DFT results

## OH-terminated amorphous HfO2 (6.7 OH nm⁻²), reaction Hf(NEtMe)4 → HfC12H32N4(H)* (in which the surface's O-H bond parts, with what it took from the surface in brackets; Hf(NEtMe)4 = tetrakis(ethylmethylamido)hafnium) at a full inhibitor layer of aniline (bound by aniline + OH* → C6H6N* + H2O; 4.2 per nm²), in-plane cell area 1.19 nm², pressure of the gas 10 Pa
transition-state theory on optB88-vdW//r²SCAN+rVV10 results
remark: not checked against measurements; a surface atom is drawn up, over an unknown barrier; an unconfirmed saddle; crowded by its periodic images; one patch of a glass that a learned potential made; with estimated vibrations
log k (base 10, k in s⁻¹) for the surface reaction from the adsorbed state at 250 °C: -8.7

## bare (0001) face of ruthenium, reaction Ti(NMe2)4 → C8H23N4Ti* + H* (by C-H scission; Ti(NMe2)4 = tetrakis(dimethylamido)titanium) at a full inhibitor layer of acetylacetone (enol) (bound by Hacac → C5H7O2* + ½ H2; 2.5 per nm²), in-plane cell area 1.57 nm², pressure of the gas 10 Pa
transition-state theory on optB88-vdW//r²SCAN+rVV10 results
remark: not checked against measurements; the inhibitors move aside, over an unknown barrier; with estimated vibrations
log k (base 10, k in s⁻¹) for the surface reaction from the adsorbed state at 250 °C: -5.7

## bare (111) face of copper, reaction [C4H9S]* + Si2Cl6 → Cl* + [C4H9S]Si(SiCl3)Cl2 at a full inhibitor layer of butanethiol (bound by BuSH → C4H9S* + ½ H2; 6.1 per nm²), in-plane cell area 1.48 nm², pressure of the gas 10 Pa
transition-state theory on rev-vdW-DF2//r²SCAN+rVV10 results
remark: not checked against measurements; a surface atom is drawn up, over an unknown barrier; an inhibitor lifts off the surface, over an unknown barrier; from a constrained structure, not a true saddle; with estimated vibrations
log k (base 10, k in s⁻¹) for the surface reaction from the adsorbed state at 400 °C: -8.9

## methylated amorphous SiO2 with 2.8 Si-CH3/nm² and 1.4 OH/nm² (model of SiOCH), reaction O-H* + Ru(tmm)(CO)3 → O-Ru(CO)3(tmm·H)* (Ru(tmm)(CO)3 = tricarbonyl(trimethylenemethane)ruthenium) at a full inhibitor layer of (dimethylamino)dimethyl(3,3,3-trifluoropropyl)silane (bound by SiMe2(C2H4CF3)(NMe2) + H* → SiC5H10F3* + C2H7N; 0.7 per nm²), in-plane cell area 1.45 nm², pressure of the gas 10 Pa
transition-state theory on optB88-vdW//r²SCAN+rVV10 results
remark: not checked against measurements; an unconfirmed saddle; one patch of a glass that a learned potential made; the slab may have a lower form; with estimated vibrations
log k (base 10, k in s⁻¹) for the surface reaction from the adsorbed state at 250 °C: -6.8